- polar orthorhombic (Pca21) HfO2 with In on 12.5% of the cation sites and Ta on 12.5% of the cation sites, stress-free, one quasi-random Hf24In4Ta4O64 cell: PBEsol (remark: not checked against measurements) calculated band gap E_g (counting any defect levels) 3.63 eV
- wurtzite AlN with 25% Zn and 25% Zr on the cation sublattice, stress-free, one Al24Zn12Zr12N48 SQS, most favourable unconstrained ferroelectric reversal path identified in a cell of 48 f.u.: HSE06 on r2SCAN+rVV10 geometries calculated band gap E_g (at the transition state) 2.75 eV
- wurtzite AlN with 41.7% Sc on the cation sublattice, (0001) layer biaxially strained by -1%, one Al28Sc20N48 quasirandom cell, no configurational averaging: HSE06 on r2SCAN+rVV10 geometries (remark: this method missed its lab check) calculated band gap E_g (counting any defect levels) 4.66 eV
- P42/nmc-phase ZrO2 whose cation sites are 6.25% Ga and whose anion sites are 3.12% F, 0 GPa, Zr30Ga2O62F2 quasirandom supercell, single configuration: PBEsol (remark: not checked against measurements) calculated band gap E_g (counting any defect levels) 4.11 eV
- Si-doped monoclinic HfO2 (P21/c) with 6.25% of cation sites substituted, Hf30Si2O64 SQS supercell, one configuration, matched to the polar phase's (111) plane at +3% biaxial strain, own lowest-energy orientation: HSE06 on r2SCAN+rVV10 geometries (remark: not checked against measurements) calculated band gap E_g (counting any defect levels) 5.64 eV
- zinc blende Al0.75Sc0.25N with Hf on 6.25% of the cation sites and compensating vacancies on 2.08% of the cation sites, stress-free, one quasi-random Al32Sc12Hf3N48 cell: r2SCAN+rVV10 (remark: the same calculation in HSE06 missed its lab check) calculated band gap E_g (counting any defect levels) 2.04 eV
- tetragonal (P42/nmc) Hf0.5Zr0.5O2 with La on 12.5% of the cation sites and compensating vacancies on 3.12% of the O sites, clamped to the polar phase's (001) plane at 0% biaxial strain, in its own lowest orientation, one quasi-random Hf14Zr14La4O62 cell: PBEsol (remark: not checked against measurements; the tetragonal cell is distorted, and is tetragonal only on average) calculated band gap E_g (counting any defect levels) 3.81 eV
- Pca2₁ Hf0.5Zr0.5O2, (001) layer biaxially strained by +2%, one Hf16Zr16O64 quasirandom cell, no configurational averaging: HSE06 on r2SCAN+rVV10 geometries (remark: not checked against measurements) calculated band gap E_g 5.70 eV
- polar Pca2₁ Hf0.5Zr0.5O2 containing Ga on 6.25% of cation sites together with compensating O-site vacancies on 1.56% of O sites, (001) layer biaxially strained by +2%, one Hf15Zr15Ga2O63 quasirandom cell, no configurational averaging: HSE06 on r2SCAN+rVV10 geometries (remark: not checked against measurements) calculated band gap E_g (counting any defect levels) 5.02 eV
- polar orthorhombic (Pca21) Hf0.5Zr0.5O2 with Al on 6.25% of the cation sites and compensating vacancies on 1.56% of the O sites, (111) film at -1% biaxial strain, one quasi-random Hf15Zr15Al2O63 cell: HSE06 on r2SCAN+rVV10 geometries (remark: not checked against measurements) calculated band gap E_g (counting any defect levels) 5.24 eV
- antipolar orthorhombic (Pbca) ZrO2 with Gd on 12.5% of the cation sites and Ta on 12.5% of the cation sites, stress-free, one quasi-random Zr24Gd4Ta4O64 cell: PBEsol (remark: not checked against measurements; 4f levels left out) calculated band gap E_g (counting any defect levels) 3.41 eV
- polar Pca2₁ HfO2 containing Ba on 3.12% of cation sites together with compensating O-site vacancies on 1.56% of O sites, (111) film, -3% biaxial strain, Hf31BaO63 SQS cell, homogeneous polarization switching via Pbcm with O crossing the cation planes: HSE06 on r2SCAN+rVV10 geometries calculated band gap E_g (at the transition state) 5.24 eV
- antipolar orthorhombic (Pbca) Hf0.5Zr0.5O2 with C on 6.25% of the cation sites, stress-free, one quasi-random Hf15Zr15C2O64 cell: HSE06 on r2SCAN+rVV10 geometries (remark: not checked against measurements) calculated band gap E_g (counting any defect levels) 5.25 eV
- Ca/O co-substituted B1-AlN (Ca on 8.33% of cation sites, O on 8.33% of anion sites), 0 GPa, Al44Ca4N44O4 quasirandom supercell, single configuration: r2SCAN+rVV10 (remark: the same calculation in HSE06 missed its lab check) calculated band gap E_g (counting any defect levels) 4.37 eV
- wurtzite Al0.83Sc0.17N with 50% Ga on the cation sublattice, 0 GPa, Ga24Al16Sc8N48 quasirandom supercell, single configuration: r2SCAN (remark: the same calculation in HSE06 missed its lab check) calculated band gap E_g (counting any defect levels) 3.38 eV
- wurtzite AlN with 8.33% Zn and 4.17% Ta on the cation sublattice, 0 GPa, Al42Zn4Ta2N48 quasirandom supercell, single configuration: LDA (remark: the same calculation in HSE06 missed its lab check) calculated band gap E_g (counting any defect levels) 2.74 eV
- perovskite SrTiO3 with 1 La for Sr and 1 N for O in 8 formula units, lowest arrangement found, stress-free, space group P1: DD-PBE0 on r2SCAN+rVV10 geometries (remark: not checked against measurements) calculated band gap E_g 2.75 eV
- wurtzite AlN with La on 25% of the cation sites, with the dopants confined to every second basal plane, stress-free, Al36La12N48 cell: HSE06 (remark: this method missed its lab check) calculated band gap E_g (counting any defect levels) 2.72 eV
- rs-Al0.75Sc0.25N doped with 12.5 cat.% Zn and compensated by V_N on 4.17% of the N sites, 0 GPa, Al30Sc12Zn6N46 quasirandom supercell, single configuration: PBEsol (remark: the same calculation in HSE06 missed its lab check) calculated band gap E_g (counting any defect levels) 1.01 eV
- ZrO2 + 3.12 at.% Mg (cation basis), orthorhombic Pbca, antipolar, with 1.56% of O sites empty to balance the dopant charge, Zr31MgO63 SQS supercell, one configuration, matched to the polar phase's (001) plane at +3% biaxial strain, own lowest-energy orientation: HSE06 on r2SCAN+rVV10 geometries (remark: not checked against measurements) calculated band gap E_g (counting any defect levels) 5.23 eV
- GaN:B (8.33 cat%), layered hexagonal structure with the layers fixed flat, lattice-matched in plane to wurtzite (0001), biaxially strained by +2%, one SQS supercell (Ga44B4N48): LDA (remark: the same calculation in HSE06 missed its lab check) calculated band gap E_g (counting any defect levels) 2.23 eV
- polar Pca2₁ Hf0.5Zr0.5O2 containing Ni on 6.25% of cation sites together with compensating O-site vacancies on 3.12% of O sites, stress-free, one Hf15Zr15Ni2O62 SQS, most favourable unconstrained ferroelectric reversal path identified in a cell of 32 f.u.: HSE06 on r2SCAN+rVV10 geometries (remark: an electronic state is unsure) calculated band gap E_g (at the transition state) 4.31 eV
- perovskite-type SrTiO3 in which magnesium replaces 1 of the strontium atoms in 8 formula units, stress-free, space group Amm2: HSE06 on r2SCAN+rVV10 geometries (remark: not checked against measurements) calculated band gap E_g 3.73 eV
- layered hexagonal (held flat) AlN with La on 8.33% of the cation sites, clamped to the wurtzite phase's (0001) plane at +2% biaxial strain, one quasi-random Al44La4N48 cell: HSE06 on r2SCAN+rVV10 geometries (remark: this method missed its lab check) calculated band gap E_g (counting any defect levels) 3.54 eV